Relaxed structures from a DFT study of a Ga vacancy near the interface of Al2O3 on As-terminated In0.5Ga0.5As(001)

They can include metastable forms and reference structures, such as a clean host or a free molecule. Learned potentials proposed many of the starting structures, and made any amorphous part.

A periodic cell (Al58As56Ga23H4In24O81, charge -2, net moment 1 μB), relaxed in r2SCAN:
246
Lattice="11.849 0 0 0 11.7451 0 -0.5169 -0.4714 31.2563" pbc="T T T"
As 0.951 0.764 0.215
As 7.936 2.078 0.211
As 4.144 4.71 0.184
As 8.128 7.751 0.241
As 10.675 4.858 0.387
H 5.256 5.731 0.361
As 0.695 6.534 0.485
As 3.484 9.377 0.625
As 9.615 9.712 0.625
In 11.822 2.78 1.572
In 5.799 8.728 1.571
Ga 2.665 11.491 1.61
Ga 8.538 0.019 1.744
In 5.738 2.955 1.7
Ga 2.645 5.733 1.897
Ga 9.023 5.955 1.851
In 11.703 8.634 1.899
As 4.123 1.319 3.021
As 10.1 1.403 3.103
As 7.411 4.438 3.112
As 4.203 7.2 3.187
As 7.27 10.191 3.204
As 1.44 4.144 3.297
As 1.412 10.159 3.311
As 10.151 7.294 3.515
Ga 8.717 2.85 4.596
In 5.678 -0.066 4.665
Ga 2.871 2.757 4.694
In 5.738 5.733 4.716
Ga 2.829 8.662 4.696
In 11.607 11.651 4.693
In 11.748 5.669 4.807
Ga 8.667 8.767 4.782
As 1.438 1.342 6.133
As 7.346 1.385 6.089
As 4.197 4.22 6.187
As 10.054 4.241 6.175
As 1.484 7.21 6.189
As 7.301 7.251 6.176
As 4.149 10.169 6.16
As 10.051 10.202 6.207
Ga 2.784 -0.107 7.637
Ga 8.685 -0.069 7.633
Ga 8.697 5.769 7.626
In 11.685 8.689 7.645
In 5.794 2.781 7.693
In 11.718 2.819 7.662
Ga 2.829 5.73 7.655
In 5.721 8.701 7.695
As 4.155 1.335 9.134
As 10.084 1.35 9.091
As 1.446 4.309 9.122
As 7.36 4.312 9.12
As 4.146 7.196 9.129
As 10.068 7.216 9.088
As 1.418 10.195 9.086
As 7.341 10.204 9.107
In -0.161 -0.09 10.601
In 5.73 -0.145 10.647
Ga 8.761 2.843 10.562
Ga 2.89 2.916 10.636
In -0.135 5.83 10.619
Ga 2.673 8.639 10.571
Ga 8.715 8.717 10.567
In 5.702 5.689 10.657
As 1.435 1.436 12.021
As 7.357 1.413 12.021
As 7.33 7.247 12.007
As 4.157 10.025 12.021
As 10.15 4.236 12.058
As 1.551 7.113 12.092
As 10.108 10.165 12.059
As 4.071 4.424 12.252
Ga 2.794 -0.154 13.334
Ga 8.684 5.715 13.389
In -0.121 8.559 13.423
Ga 8.717 -0.058 13.454
In 5.765 2.893 13.514
In -0.04 2.897 13.677
In 5.572 8.41 13.656
As 3.777 6.597 14.517
As 4.159 1.229 14.823
As 7.354 10.146 14.792
As 1.37 10.252 14.826
As 10.026 7.103 14.878
As 10.08 1.406 15.032
As 7.325 4.43 15.056
As 1.556 4.228 15.286
In 5.731 -0.222 16.304
Ga 8.713 8.698 16.252
Ga 8.719 2.971 16.42
In 5.339 5.676 16.399
Ga 2.709 2.361 16.464
In -0.218 5.757 16.487
In 11.482 11.464 16.47
Ga 2.493 9.799 16.981
As 6.473 7.892 17.497
As 0.637 8.103 17.648
H 8.51 0.345 17.683
As 7.389 1.365 17.708
As 1.857 0.392 17.815
As 4.523 3.337 17.855
As 10.428 9.474 17.915
As 4.781 9.693 17.987
As 9.995 4.546 18.251
H 0.788 7.801 19.131
Al 2.967 3.972 19.425
O 1.377 4.685 19.746
O 9.57 -0.217 19.769
Al -0.188 3.744 19.848
O 6.88 5.874 19.826
Al 6.911 7.816 19.886
O 0.016 1.949 19.951
Al 8.637 5.686 19.966
Al 1.586 1.015 20.134
Al 7.494 1.719 20.127
O 6.946 9.57 20.197
O 4.447 0.389 20.308
O 8.766 7.463 20.4
Al 10.409 1.056 20.494
O 9.143 2.334 20.519
O 3.8 5.173 20.544
Al 8.298 10.657 20.504
Al 5.545 10.796 20.466
Al 4.524 2.051 20.558
O 2.682 2.501 20.664
O 6.169 2.807 20.663
O 7.066 0.152 20.859
Al 5.468 5.729 20.86
Al 2.113 5.851 21.031
O 5.442 7.491 21.078
O 1.126 -0.119 21.349
O 2.613 7.527 21.399
O 11.151 3.834 21.594
O 8.75 4.949 21.607
O 0.37 6.383 21.604
Al 9.824 8.244 21.647
O -0.323 8.885 21.849
O 9.117 9.875 21.875
Al 9.33 3.313 22.013
Al 4.14 8.313 21.979
O 4.701 10.033 21.951
O 10.496 0.738 22.279
O 4.432 2.68 22.41
Al 6.183 3.306 22.416
O 6.24 5.117 22.395
Al 1.063 7.841 22.392
Al 0.628 10.383 22.396
O 1.988 4.754 22.478
O 7.802 2.541 22.648
Al 2.713 3.162 22.618
Al 0.19 4.969 22.618
Al 7.92 5.894 22.9
O 9.281 7.16 22.981
O 1.907 9.383 23.047
Al 9.73 10.871 23.195
Al 11.418 1.853 23.315
O 1.244 2.426 23.271
Al 4.786 10.979 23.508
O 5.883 0.738 23.731
O 10.097 2.99 23.676
O 4.098 7.715 23.693
O 11.388 10.718 23.831
O 8.457 0.016 23.998
Al 7.46 1.476 24.005
O 3.523 0.516 24.07
O 1.238 7.269 24.085
O 7.086 7.053 24.214
O 6.109 3.139 24.285
O 11.439 5.158 24.302
O 6.119 9.992 24.32
Al 4.627 1.944 24.387
O 8.31 4.852 24.371
Al 2.583 8.551 24.547
O 9.045 9.425 24.527
O 3.231 3.286 24.571
Al 8.805 7.706 24.614
Al 5.389 7.177 24.756
O 3.758 9.969 24.812
Al 9.951 4.291 24.886
Al 7.696 10.43 24.921
O -0.013 1.403 24.99
Al 6.671 4.616 25.07
Al 1.549 2.401 25.157
O 5.113 5.473 25.238
Al 0.831 6.037 25.31
Al -0.128 -0.277 25.39
Al 3.018 -0.294 25.629
O 7.894 1.661 25.796
Al 3.604 4.599 25.768
O 2.498 5.899 25.924
O 9.573 6.949 25.946
Al 5.302 9.846 25.943
O 1.356 10.741 25.924
O 2.458 1.305 26.246
O 4.935 1.964 26.229
O 0.997 3.707 26.191
O 5.317 8.088 26.286
O 2.243 8.436 26.308
O 9.86 3.451 26.436
O 10.323 0.044 26.47
Al 9.519 1.664 26.589
O 7.089 10.25 26.559
Al 6.545 2.325 26.741
O 6.815 4.088 26.724
O 4.407 11.108 26.844
O 0.309 6.692 26.882
Al 10.602 7.531 27.219
O 11.15 9.236 27.246
Al 1.145 9.552 27.327
O 3.509 3.849 27.421
Al 3.5 2.028 27.502
Al 2.151 6.974 27.458
Al 1.112 3.66 27.938
Al 5.207 7.616 28.021
Al 10.621 10.809 27.971
O 3.839 6.523 28.233
Al 7.679 10.014 28.222
Al 9.694 3.703 28.29
Al 6.758 4.843 28.318
O 8.399 8.462 28.343
O 9.376 1.928 28.359
O 6.892 2.016 28.404
O 6.591 6.579 28.395
O 0.458 11.12 28.362
O 1.845 2.126 28.576
O 1.775 8.438 28.646
Al 4.744 11.212 28.61
O 11.36 4.098 28.65
O 8.464 4.908 28.738
O 1.688 5.286 28.677
O 9.039 11.109 28.686
O 10.347 6.75 28.815
O 4.7 9.155 28.754
O 4.449 1.333 28.871
Al 3.622 4.883 28.953
O 6.538 11.166 28.979
Al 8.443 6.861 29.08
O 2.968 11.031 29.147
Al 7.991 0.801 29.19
O 5.424 4.093 29.182
Al 1.549 0.459 29.328
Al -0.087 5.718 29.349
Al 3.061 9.272 29.571
Al 5.663 2.351 29.685
H 9.538 9.437 30.455

A periodic cell (Al58As56Ga23H4In24O81, charge -3), relaxed in r2SCAN:
246
Lattice="11.849 0 0 0 11.7451 0 -0.5169 -0.4714 31.2563" pbc="T T T"
As 0.952 0.755 0.22
As 7.936 2.085 0.211
As 4.138 4.699 0.18
As 8.122 7.736 0.245
As 10.659 4.827 0.389
H 5.25 5.718 0.374
As 0.677 6.506 0.49
As 3.48 9.359 0.623
As 9.609 9.698 0.63
In 11.812 2.759 1.586
In 5.79 8.71 1.583
Ga 2.658 11.468 1.617
Ga 8.532 0.004 1.746
In 5.731 2.933 1.7
Ga 2.635 5.708 1.898
Ga 9.012 5.93 1.854
In 11.692 8.607 1.906
As 4.12 1.293 3.023
As 10.094 1.375 3.112
As 7.4 4.414 3.117
As 4.193 7.171 3.191
As 7.269 10.17 3.209
As 1.437 4.12 3.305
As 1.403 10.13 3.313
As 10.142 7.266 3.519
Ga 8.707 2.82 4.605
Ga 2.868 2.726 4.703
In 5.729 5.706 4.728
Ga 2.814 8.626 4.702
In 11.6 11.616 4.706
In 5.673 11.653 4.674
In 11.738 5.641 4.817
Ga 8.661 8.735 4.795
As 1.436 1.306 6.135
As 7.345 1.351 6.098
As 4.195 4.184 6.196
As 10.047 4.207 6.178
As 1.47 7.18 6.203
As 7.3 7.216 6.187
As 4.144 10.125 6.152
As 10.051 10.162 6.221
Ga 8.693 5.726 7.646
Ga 2.776 11.58 7.632
Ga 8.688 -0.107 7.651
In 5.797 2.749 7.71
In 11.714 2.787 7.669
Ga 2.817 5.692 7.668
In 11.67 8.645 7.686
In 5.714 8.665 7.705
As 4.165 1.255 9.108
As 10.089 1.317 9.098
As 1.448 4.259 9.131
As 7.363 4.276 9.142
As 4.144 7.155 9.13
As 10.06 7.156 9.125
As 1.419 10.153 9.103
As 7.344 10.155 9.111
In -0.169 -0.132 10.622
Ga 2.917 2.824 10.601
Ga 8.774 2.806 10.591
Ga 2.684 8.593 10.593
Ga 8.684 8.656 10.602
In 5.657 5.616 10.677
In -0.107 5.79 10.665
In 5.76 11.571 10.663
As 1.448 1.39 12.025
As 7.383 1.373 12.044
As 7.277 7.178 12.044
As 4.177 10 12.021
As 10.078 10.123 12.048
As 10.159 4.205 12.099
As 1.572 7.086 12.131
As 4.001 4.315 12.191
Ga 2.811 -0.189 13.358
Ga 8.68 5.689 13.44
In -0.097 8.596 13.415
Ga 8.722 -0.112 13.501
In 5.747 2.871 13.479
In -0.079 2.774 13.701
In 5.588 8.442 13.698
As 4.191 1.217 14.827
As 7.386 10.108 14.841
As 1.445 10.2 14.849
As 3.729 6.893 14.874
As 10.054 7.113 14.86
As 10.104 1.239 15.1
As 7.31 4.377 15.058
As 0.781 3.451 16.074
Ga 8.816 8.71 16.313
Ga 2.929 8.771 16.261
In 5.705 11.468 16.32
Ga 8.76 2.918 16.435
In -0.195 5.805 16.481
In 5.461 5.75 16.494
Ga 2.85 2.272 16.606
In -0.065 11.487 16.632
As 6.598 7.954 17.531
As 0.79 8.004 17.554
H 8.476 0.3 17.72
As 7.369 1.334 17.718
As 2.194 0.288 17.928
As 4.596 3.418 17.914
As 10.639 9.434 17.946
As 4.702 9.627 17.915
As 9.933 4.606 18.244
H 1.07 7.655 19.007
Al 2.949 4.004 19.418
O 1.359 4.713 19.745
O 9.606 -0.253 19.763
Al -0.217 3.766 19.791
O -0.008 1.969 19.926
O 6.847 5.911 19.867
Al 6.899 7.851 19.914
Al 8.604 5.713 19.968
Al 1.57 1.052 20.099
Al 7.482 1.741 20.124
O 6.929 9.611 20.225
O 4.517 0.445 20.335
O 8.74 7.49 20.44
Al 10.405 1.058 20.476
Al 4.534 2.113 20.53
O 9.134 2.328 20.52
Al 8.308 10.674 20.516
Al 5.574 10.844 20.518
O 3.778 5.211 20.556
O 2.683 2.551 20.683
O 6.188 2.847 20.682
O 7.109 0.183 20.906
Al 5.44 5.769 20.893
Al 2.09 5.883 21.026
O 5.421 7.532 21.106
O 1.105 -0.049 21.367
O 2.595 7.558 21.411
O 11.143 3.85 21.567
O 8.74 4.968 21.613
O 0.349 6.416 21.613
Al 9.824 8.266 21.661
O -0.326 8.92 21.857
O 9.11 9.892 21.897
Al 9.332 3.331 21.996
Al 4.114 8.356 21.988
O 4.691 10.073 21.97
O 10.48 0.756 22.276
O 4.435 2.722 22.423
Al 6.189 3.339 22.427
O 6.231 5.152 22.426
Al 1.051 7.872 22.399
Al 0.63 10.422 22.387
O 1.972 4.787 22.479
Al 2.704 3.191 22.571
Al 0.173 4.983 22.601
O 7.809 2.577 22.67
Al 7.925 5.919 22.902
O 9.287 7.18 23.002
O 1.908 9.421 23.047
Al 9.735 10.918 23.184
Al 11.429 1.873 23.292
O 1.249 2.459 23.264
Al 4.781 11.017 23.519
O 5.879 0.769 23.741
O 10.111 3.013 23.663
O 4.085 7.75 23.704
O 11.386 10.744 23.831
O 8.458 0.036 24.011
Al 7.461 1.497 24.007
O 3.518 0.551 24.079
O 1.227 7.314 24.097
O 7.082 7.071 24.234
O 6.109 3.17 24.301
O 11.437 5.184 24.296
O 6.115 10.023 24.328
Al 4.619 1.987 24.377
O 8.316 4.879 24.377
O 3.225 3.316 24.583
Al 8.803 7.723 24.631
Al 2.575 8.588 24.551
O 9.043 9.44 24.556
Al 5.381 7.207 24.758
O 3.754 10.004 24.822
Al 9.955 4.306 24.874
Al 7.697 10.447 24.927
O -0.006 1.428 24.974
Al 1.554 2.433 25.145
Al 6.669 4.659 25.064
O 5.105 5.504 25.249
Al 0.825 6.065 25.303
Al -0.126 -0.247 25.383
Al 3.013 -0.26 25.634
O 7.893 1.685 25.8
Al 3.598 4.625 25.768
O 2.49 5.925 25.926
Al 5.297 9.877 25.948
O 1.353 10.767 25.928
O 9.563 6.97 25.971
O 4.927 1.994 26.233
O 0.992 3.728 26.191
O 2.447 1.333 26.254
O 5.311 8.118 26.29
O 2.244 8.465 26.315
O 9.863 3.473 26.432
O 10.333 0.076 26.474
Al 9.518 1.689 26.585
O 7.083 10.276 26.567
Al 6.541 2.36 26.729
O 6.815 4.122 26.72
O 0.308 6.717 26.883
O 4.401 11.137 26.853
Al 10.605 7.554 27.226
O 11.149 9.26 27.256
Al 1.144 9.578 27.33
O 3.5 3.875 27.427
Al 3.5 2.054 27.5
Al 2.149 7 27.455
Al 1.113 3.682 27.935
Al 5.205 7.642 28.022
Al 10.622 10.837 27.971
O 3.837 6.548 28.237
Al 7.676 10.04 28.227
Al 9.694 3.728 28.283
Al 6.758 4.87 28.313
O 6.887 2.045 28.397
O 9.372 1.955 28.358
O 6.59 6.605 28.394
O 8.392 8.49 28.365
O 0.46 11.144 28.367
O 1.841 2.15 28.587
O 11.359 4.122 28.648
Al 4.742 11.239 28.616
O 8.466 4.934 28.734
O 1.686 5.311 28.68
O 1.772 8.462 28.651
O 9.038 11.136 28.685
O 10.35 6.776 28.824
O 4.701 9.179 28.76
O 4.445 1.36 28.876
Al 3.62 4.907 28.954
O 6.536 11.194 28.984
Al 8.442 6.882 29.082
Al 7.988 0.83 29.182
O 5.425 4.123 29.182
O 2.971 11.053 29.163
Al 1.55 0.481 29.334
Al -0.082 5.739 29.346
Al 3.062 9.291 29.575
Al 5.663 2.379 29.682
H 9.533 9.425 30.46

A periodic cell (Al58As56Ga23H4In24O81, charge -3), relaxed in r2SCAN:
246
Lattice="11.849 0 0 0 11.7451 0 -0.5169 -0.4714 31.2563" pbc="T T T"
As 0.955 0.763 0.219
As 7.937 2.088 0.207
As 4.143 4.707 0.18
As 8.128 7.748 0.243
As 10.67 4.846 0.388
H 5.256 5.727 0.364
As 0.689 6.524 0.49
As 3.484 9.371 0.623
As 9.617 9.709 0.628
In 11.821 2.773 1.583
In 5.795 8.724 1.582
Ga 2.664 11.482 1.616
Ga 8.541 0.017 1.747
In 5.738 2.947 1.702
Ga 2.645 5.723 1.899
Ga 9.02 5.945 1.853
In 11.699 8.623 1.908
As 4.125 1.309 3.024
As 10.102 1.393 3.111
As 7.408 4.43 3.116
As 4.202 7.186 3.192
As 7.275 10.186 3.208
As 1.444 4.135 3.303
As 1.411 10.147 3.315
As 10.148 7.282 3.519
Ga 8.716 2.839 4.605
Ga 2.875 2.744 4.705
In 5.739 5.724 4.73
Ga 2.823 8.643 4.703
In 11.61 11.637 4.707
In 5.681 11.67 4.674
In 11.748 5.657 4.816
Ga 8.669 8.755 4.795
As 1.444 1.326 6.14
As 7.351 1.373 6.096
As 4.199 4.207 6.195
As 10.055 4.228 6.179
As 1.477 7.198 6.201
As 7.307 7.239 6.188
As 4.153 10.144 6.153
As 10.058 10.185 6.22
Ga 8.694 -0.083 7.649
Ga 8.705 5.753 7.647
Ga 2.789 11.601 7.636
In 5.802 2.773 7.708
In 11.719 2.807 7.674
Ga 2.821 5.713 7.671
In 5.721 8.687 7.712
In 11.678 8.667 7.682
As 4.178 1.278 9.111
As 10.09 1.338 9.101
As 1.451 4.281 9.133
As 7.369 4.303 9.135
As 4.146 7.178 9.133
As 10.068 7.188 9.129
As 1.426 10.173 9.1
As 7.351 10.183 9.114
In -0.162 -0.114 10.618
Ga 2.915 2.838 10.604
Ga 8.774 2.838 10.586
Ga 2.686 8.618 10.599
Ga 8.691 8.69 10.61
In 5.773 -0.147 10.673
In 5.667 5.642 10.675
In -0.108 5.811 10.669
As 1.433 1.413 12.022
As 7.275 7.218 12.043
As 4.181 10.03 12.023
As 7.397 1.407 12.058
As 10.152 4.228 12.093
As 1.578 7.104 12.134
As 10.097 10.149 12.068
As 4.009 4.338 12.181
Ga 2.806 -0.16 13.349
Ga 8.673 5.717 13.424
In -0.097 8.592 13.438
Ga 8.778 -0.041 13.512
In 5.722 2.873 13.488
In -0.025 2.875 13.714
In 5.62 8.508 13.715
As 4.133 1.259 14.847
As 1.444 10.216 14.849
As 3.757 6.925 14.854
As 10.033 7.117 14.879
As 7.412 10.199 14.862
As 7.289 4.408 15.046
As 10.176 1.343 15.129
As 1.573 4.277 15.253
In 5.653 -0.243 16.328
Ga 8.807 8.742 16.306
Ga 2.897 8.76 16.263
Ga 8.703 2.923 16.405
Ga 2.672 2.437 16.512
In -0.257 5.698 16.476
In 5.43 5.745 16.507
In -0.089 11.469 16.627
As 0.75 7.942 17.519
As 6.587 7.958 17.522
H 8.458 0.315 17.706
As 7.347 1.346 17.712
As 2.129 0.448 17.867
As 4.549 3.415 17.855
As 10.633 9.423 17.941
As 4.712 9.623 17.921
As 9.949 4.527 18.25
H 1.061 7.652 18.98
Al 2.954 3.989 19.416
O 9.594 -0.25 19.759
Al -0.209 3.76 19.836
O 1.362 4.697 19.751
O 6.868 5.894 19.847
Al 6.91 7.839 19.9
O -0.019 1.97 19.962
Al 8.625 5.702 19.959
Al 1.563 1.06 20.099
Al 7.472 1.739 20.116
O 6.935 9.593 20.229
O 4.489 0.423 20.338
O 8.761 7.476 20.417
Al 10.393 1.052 20.484
O 9.125 2.326 20.525
Al 8.3 10.671 20.512
Al 5.556 10.819 20.486
Al 4.519 2.087 20.555
O 3.784 5.196 20.553
O 2.682 2.545 20.696
O 6.167 2.837 20.676
O 7.089 0.175 20.879
Al 5.453 5.748 20.869
Al 2.098 5.871 21.026
O 5.433 7.51 21.09
O 1.114 -0.071 21.344
O 2.602 7.547 21.406
O 11.138 3.855 21.591
O 8.742 4.961 21.605
O 0.355 6.409 21.607
Al 9.83 8.26 21.646
O -0.323 8.913 21.85
O 9.114 9.886 21.887
Al 9.324 3.324 22.005
Al 4.128 8.336 21.978
O 4.694 10.054 21.961
O 10.481 0.747 22.279
O 4.433 2.705 22.432
Al 6.183 3.33 22.425
O 6.234 5.141 22.411
Al 1.057 7.868 22.39
Al 0.631 10.415 22.38
O 1.975 4.781 22.484
Al 2.702 3.184 22.586
Al 0.178 4.989 22.612
O 7.8 2.568 22.665
Al 7.922 5.912 22.894
O 9.285 7.175 22.988
O 1.906 9.413 23.044
Al 9.733 10.897 23.189
Al 11.421 1.867 23.299
O 1.243 2.45 23.268
Al 4.782 11.004 23.509
O 5.88 0.758 23.74
O 10.099 3.002 23.672
O 4.089 7.739 23.697
O 11.389 10.736 23.828
O 8.457 0.029 24.005
Al 7.459 1.489 24.006
O 3.518 0.539 24.074
O 1.229 7.303 24.089
O 7.083 7.068 24.222
O 6.107 3.162 24.299
O 11.435 5.18 24.302
O 6.115 10.012 24.323
Al 4.619 1.974 24.377
O 8.313 4.874 24.372
Al 2.577 8.579 24.544
O 9.045 9.437 24.542
O 3.222 3.308 24.581
Al 8.805 7.719 24.618
Al 5.384 7.2 24.753
O 3.755 9.993 24.817
Al 9.95 4.302 24.878
Al 7.695 10.441 24.921
O -0.012 1.421 24.98
Al 1.549 2.424 25.149
Al 6.669 4.647 25.064
O 5.106 5.497 25.244
Al 0.825 6.064 25.304
Al -0.127 -0.256 25.382
Al 3.014 -0.27 25.63
O 7.893 1.677 25.797
Al 3.599 4.619 25.767
O 2.489 5.917 25.925
Al 5.297 9.868 25.943
O 1.354 10.76 25.926
O 9.566 6.968 25.959
O 4.928 1.985 26.23
O 0.989 3.719 26.194
O 2.449 1.324 26.25
O 5.313 8.109 26.286
O 2.242 8.456 26.309
O 9.859 3.469 26.433
O 10.328 0.065 26.47
Al 9.519 1.682 26.584
O 7.085 10.267 26.562
Al 6.541 2.351 26.729
O 6.815 4.114 26.72
O 4.403 11.128 26.848
O 0.306 6.714 26.881
Al 10.601 7.549 27.224
O 11.149 9.254 27.252
Al 1.144 9.571 27.327
O 3.503 3.869 27.424
Al 3.499 2.048 27.499
Al 2.148 6.994 27.454
Al 1.11 3.676 27.937
Al 5.204 7.635 28.019
Al 10.622 10.831 27.97
O 3.836 6.541 28.233
Al 7.678 10.032 28.223
Al 9.692 3.721 28.285
Al 6.757 4.864 28.313
O 9.373 1.947 28.356
O 6.888 2.037 28.396
O 6.589 6.599 28.394
O 8.396 8.482 28.355
O 0.459 11.139 28.365
O 1.842 2.144 28.583
O 11.357 4.115 28.65
O 1.774 8.457 28.647
Al 4.742 11.233 28.611
O 8.463 4.927 28.735
O 1.684 5.304 28.679
O 9.037 11.129 28.683
O 10.348 6.768 28.82
O 4.7 9.172 28.756
O 4.446 1.353 28.872
Al 3.618 4.901 28.953
O 6.536 11.186 28.979
Al 8.442 6.877 29.083
Al 7.988 0.822 29.183
O 5.424 4.115 29.18
O 2.97 11.049 29.155
Al 1.55 0.476 29.332
Al -0.087 5.732 29.351
Al 3.061 9.287 29.573
Al 5.663 2.372 29.681
H 9.544 9.434 30.458

A periodic cell (Al58As56Ga23H4In24O81, charge -2, net moment 1 μB), relaxed in r2SCAN:
246
Lattice="11.849 0 0 0 11.7451 0 -0.5169 -0.4714 31.2563" pbc="T T T"
As 0.96 0.754 0.228
As 7.945 2.076 0.217
As 4.149 4.706 0.19
As 8.137 7.743 0.254
As 10.68 4.845 0.399
H 5.26 5.729 0.368
As 0.7 6.518 0.493
As 3.495 9.366 0.631
As 9.627 9.704 0.632
In -0.018 2.769 1.582
In 5.811 8.721 1.576
Ga 2.676 11.478 1.615
Ga 8.55 0.011 1.748
In 5.747 2.948 1.698
Ga 2.654 5.72 1.905
Ga 9.032 5.944 1.862
In 11.715 8.62 1.902
As 4.137 1.309 3.025
As 10.112 1.389 3.113
As 7.418 4.426 3.119
As 4.217 7.187 3.193
As 7.286 10.181 3.213
As 1.454 4.128 3.307
As 1.424 10.143 3.315
As 10.164 7.285 3.522
Ga 8.726 2.836 4.599
Ga 2.887 2.74 4.702
In 5.755 5.725 4.726
Ga 2.84 8.644 4.695
In 11.622 11.633 4.698
In 5.695 11.673 4.666
In 11.759 5.654 4.808
Ga 8.686 8.756 4.791
As 1.458 1.315 6.141
As 7.363 1.371 6.098
As 4.21 4.21 6.193
As 10.066 4.226 6.174
As 1.489 7.199 6.192
As 7.332 7.235 6.189
As 4.17 10.146 6.15
As 10.073 10.186 6.223
Ga 8.708 -0.082 7.643
Ga 8.729 5.752 7.644
Ga 2.807 11.596 7.633
In 5.814 2.777 7.696
In 11.72 2.792 7.652
Ga 2.832 5.719 7.65
In 5.754 8.701 7.689
In 11.696 8.665 7.67
As 4.193 1.283 9.107
As 10.102 1.333 9.105
As 1.462 4.269 9.103
As 7.386 4.3 9.128
As 4.183 7.179 9.105
As 10.095 7.193 9.138
As 1.438 10.168 9.107
As 7.374 10.184 9.118
In -0.15 -0.114 10.621
Ga 2.9 2.831 10.578
Ga 8.782 2.838 10.58
In -0.111 5.736 10.643
Ga 2.796 8.654 10.557
Ga 8.707 8.689 10.614
In 5.795 -0.133 10.659
In 5.698 5.659 10.651
As 1.428 1.427 12.019
As 7.283 7.231 12.042
As 4.211 10.057 12.027
As 7.392 1.429 12.059
As 10.148 4.22 12.106
As 4.006 4.357 12.125
As 1.503 7.212 12.058
As 10.112 10.148 12.076
Ga 2.809 -0.141 13.329
Ga 8.671 5.726 13.419
Ga 8.776 -0.02 13.534
In 5.709 2.898 13.517
In -0.127 8.63 13.564
In -0.031 2.876 13.728
In 5.642 8.534 13.714
As 4.12 1.273 14.839
As 3.745 6.982 14.811
As 10.012 7.105 14.913
As 7.412 10.219 14.874
As 1.464 10.256 14.865
As 7.28 4.435 15.045
As 10.165 1.362 15.145
As 1.562 4.307 15.229
In 5.642 -0.221 16.337
Ga 2.9 8.783 16.272
Ga 8.79 8.755 16.327
Ga 8.688 2.946 16.43
Ga 2.666 2.48 16.496
In -0.254 5.696 16.502
In 5.384 5.755 16.492
In -0.092 -0.248 16.646
As 0.753 7.952 17.517
As 6.559 7.958 17.513
H 8.441 0.333 17.706
As 7.328 1.364 17.724
As 4.542 3.46 17.808
As 2.136 0.486 17.857
As 10.636 9.437 17.942
As 4.7 9.632 17.913
As 9.95 4.519 18.255
H 1.072 7.68 18.978
Al 2.966 3.972 19.422
O 9.584 -0.253 19.752
Al -0.205 3.748 19.843
O 1.368 4.678 19.752
O 6.862 5.887 19.837
Al 6.901 7.831 19.897
O -0.022 1.958 19.966
Al 8.618 5.696 19.964
Al 1.56 1.053 20.102
Al 7.459 1.736 20.134
O 6.93 9.589 20.214
O 4.48 0.399 20.337
O 8.756 7.47 20.41
Al 10.385 1.044 20.489
O 9.117 2.32 20.525
Al 8.297 10.664 20.513
Al 5.56 10.809 20.51
Al 4.504 2.044 20.646
O 3.787 5.177 20.56
O 2.694 2.531 20.699
O 6.137 2.821 20.689
O 7.083 0.166 20.889
Al 5.452 5.74 20.87
Al 2.099 5.855 21.03
O 5.429 7.503 21.086
O 1.118 -0.09 21.335
O 2.604 7.531 21.407
O 11.132 3.853 21.589
O 8.733 4.953 21.605
O 0.355 6.398 21.604
Al 9.827 8.249 21.647
O -0.325 8.902 21.85
O 9.11 9.875 21.883
Al 9.322 3.317 22.008
Al 4.125 8.323 21.986
O 4.699 10.041 21.972
O 10.479 0.735 22.279
Al 6.179 3.327 22.44
O 6.229 5.133 22.41
Al 1.057 7.856 22.391
Al 0.633 10.404 22.381
O 4.424 2.683 22.458
O 1.968 4.77 22.491
Al 2.696 3.181 22.628
Al 0.171 4.984 22.616
O 7.794 2.557 22.662
Al 7.917 5.903 22.902
O 9.28 7.165 22.986
O 1.909 9.399 23.043
Al 9.729 10.873 23.198
Al 11.412 1.849 23.311
O 1.235 2.432 23.279
Al 4.781 10.988 23.525
O 5.879 0.748 23.743
O 10.095 2.993 23.672
O 4.088 7.724 23.702
O 11.391 10.727 23.828
O 8.457 0.019 24.007
Al 7.46 1.478 24.009
O 3.519 0.523 24.085
O 1.226 7.292 24.09
O 7.082 7.059 24.224
O 6.104 3.154 24.305
O 11.43 5.17 24.306
O 6.117 10.003 24.334
Al 4.619 1.957 24.394
O 8.308 4.862 24.375
O 9.046 9.431 24.536
O 3.216 3.297 24.587
Al 8.804 7.711 24.619
Al 2.574 8.566 24.55
Al 5.382 7.187 24.761
O 3.755 9.977 24.825
Al 9.947 4.292 24.883
Al 7.697 10.435 24.932
O -0.026 1.408 24.994
Al 6.669 4.636 25.079
Al 1.537 2.407 25.165
O 5.106 5.484 25.251
Al 0.82 6.056 25.309
Al -0.132 -0.274 25.39
Al 3.013 -0.287 25.64
O 7.892 1.666 25.801
Al 3.596 4.608 25.776
O 2.484 5.904 25.929
O 1.351 10.746 25.932
O 9.563 6.961 25.96
Al 5.3 9.853 25.955
O 4.928 1.973 26.239
O 0.983 3.704 26.205
O 2.448 1.31 26.258
O 5.315 8.094 26.294
O 2.238 8.442 26.314
O 9.856 3.457 26.437
O 10.321 0.045 26.476
Al 9.52 1.667 26.587
O 7.09 10.253 26.571
Al 6.543 2.336 26.739
O 6.815 4.1 26.732
O 0.303 6.7 26.888
O 4.404 11.115 26.855
Al 10.598 7.537 27.229
O 11.147 9.241 27.258
Al 1.142 9.556 27.334
O 3.503 3.855 27.43
Al 3.497 2.035 27.508
Al 2.146 6.979 27.46
Al 1.105 3.661 27.948
Al 5.205 7.62 28.027
Al 10.62 10.816 27.977
O 3.835 6.527 28.238
Al 7.678 10.019 28.234
Al 9.691 3.707 28.287
Al 6.757 4.849 28.326
O 9.373 1.933 28.36
O 6.889 2.023 28.406
O 6.589 6.584 28.407
O 8.396 8.468 28.364
O 0.457 11.126 28.372
O 1.843 2.131 28.592
Al 4.743 11.218 28.62
O 11.354 4.101 28.661
O 8.463 4.912 28.747
O 1.683 5.29 28.685
O 1.774 8.442 28.654
O 9.039 11.114 28.696
O 10.346 6.755 28.826
O 4.702 9.158 28.763
O 4.446 1.339 28.88
Al 3.619 4.888 28.957
O 6.537 11.174 28.989
Al 8.442 6.863 29.089
Al 7.991 0.808 29.188
O 5.422 4.099 29.19
O 2.969 11.034 29.162
Al 1.55 0.461 29.336
Al -0.087 5.722 29.353
Al 3.062 9.273 29.576
Al 5.663 2.356 29.686
H 9.549 9.425 30.461
